Simulation summary

[r²SCAN+rVV10] Sn_5 supported on hydroxylated α-Al2O3 (0001) with 15.3 bridging OH/nm², most stable flat-lying geometry (remark: may include a change of the surface itself; the flat form isn't level): minimum Sn-Sn interatomic distance in the cluster = 2.82 Å, d_min(O_surf) = 2.47 Å, Q_Bader of the cluster = 0.12 e, cluster-projected net spin moment, Hirshfeld scheme = 0.0 μB, energy to detach the cluster from the support with its shape held frozen (positive if bound) = 1.78 eV
[DFT (PBEsol)] Sn_3 cluster on the clean Ti-terminated TiN(111) surface, most stable flat-lying geometry (remark: the slab's magnetism may be an artefact): minimum Sn-Sn interatomic distance in the cluster = 3.10 Å, d_min(Ti_surf) = 2.83 Å, Q_Bader of the cluster = -1.64 e, cluster-projected net spin moment, Hirshfeld scheme = 0.0 μB, energy to detach the cluster from the support with its shape held frozen (positive if bound) = 8.76 eV
[r²SCAN+rVV10] Sn_n (n = 5) on O-precovered Ru(0001) (¼ ML O in hcp hollows, 2×2 periodicity), most stable flat-lying geometry (remark: the slab's magnetism may be an artefact): minimum Sn-Sn interatomic distance in the cluster = 3.08 Å, d_min(Ru_surf) = 2.66 Å, Q_Bader of the cluster = 1.97 e, cluster-projected net spin moment, Hirshfeld scheme = 0.0 μB, energy to detach the cluster from the support with its shape held frozen (positive if bound) = 12.59 eV
[DFT (PBEsol)] 6-atom Sn cluster on the bare (001) surface of tetragonal, β-Mo2N-type W2N, most favorable stacked or standing-up configuration (remark: the surface is metastable, as it has a lower form): minimum Sn-Sn interatomic distance in the cluster = 2.78 Å, d_min(W_surf) = 2.81 Å, Q_Bader of the cluster = -0.34 e, cluster-projected net spin moment, Hirshfeld scheme = 0.0 μB, energy to detach the cluster from the support with its shape held frozen (positive if bound) = 15.32 eV
[r²SCAN+rVV10] Sn_4 on clean GaN(10-10), most favorable stacked or standing-up configuration: minimum Sn-Sn interatomic distance in the cluster = 2.80 Å, d_min(N_surf) = 2.19 Å, Q_Bader of the cluster = 0.79 e, cluster-projected net spin moment, Hirshfeld scheme = 0.0 μB, energy to detach the cluster from the support with its shape held frozen (positive if bound) = 4.94 eV
[DFT (PBEsol)] Sn ad-cluster of 3 atoms on Ti(0001), most stable flat-lying geometry (remark: the program warned about an electronic state; the slab's magnetism may be an artefact): minimum Sn-Sn interatomic distance in the cluster = 3.13 Å, d_min(Ti_surf) = 2.71 Å, cluster-projected net spin moment, Hirshfeld scheme = 0.0 μB, energy to detach the cluster from the support with its shape held frozen (positive if bound) = 8.47 eV
[r²SCAN+rVV10] supported Sn_3 cluster on a single layer of WSe2, most favorable stacked or standing-up configuration: minimum Sn-Sn interatomic distance in the cluster = 2.71 Å, d_min(Se_surf) = 2.99 Å, Q_Bader of the cluster = 0.20 e, cluster-projected net spin moment, Hirshfeld scheme = 0.0 μB, energy to detach the cluster from the support with its shape held frozen (positive if bound) = 0.83 eV
[r²SCAN+rVV10] a 6-atom Sn cluster on Mo(110), lowest heaped or upright form: minimum Sn-Sn interatomic distance in the cluster = 2.93 Å, d_min(Mo_surf) = 2.66 Å, Q_Bader of the cluster = -0.44 e, cluster-projected net spin moment, Hirshfeld scheme = 0.0 μB, energy to detach the cluster from the support with its shape held frozen (positive if bound) = 14.31 eV